Calculated properties

Formula	Symmetry	Theory	Surface energy per unit area [J/m2]
ZrIn₃₁Te₁₆S₃₂(110) surface	Cm, #8	r2SCAN+rVV10	0.50